rhombohedral ZnInGaO4 (space group R3m, rhombohedral), La-for-Zn substitution, ordered model, charge +1, no free-carrier scattering, averaged over directions by PBEsol (partly with r2SCAN force constants) + T-matrix and Boltzmann transport (remark: the same calculation in r2SCAN missed its lab check on dopants that give free carriers; the defect's scattering is probably a little low; the real, disordered material conducts heat much less well) -> n_defect for a 10% reduction in κL at room temperature 7.6e+18 cm⁻³, n_defect for a 50% reduction in κL at room temperature 2e+20 cm⁻³
zincblende SiC, Pt-for-Si substitution, charge +2, no free-carrier scattering by HSE06 (partly with r2SCAN force constants) + T-matrix and Boltzmann transport (remark: the same calculation in r2SCAN missed its lab check on dopants that give free carriers; the defect's scattering is probably a little low; from a small supercell, whose images affect the defect strongly) -> n_defect for a 10% reduction in κL at room temperature 1.7e+18 cm⁻³, n_defect for a 50% reduction in κL at room temperature 3.6e+19 cm⁻³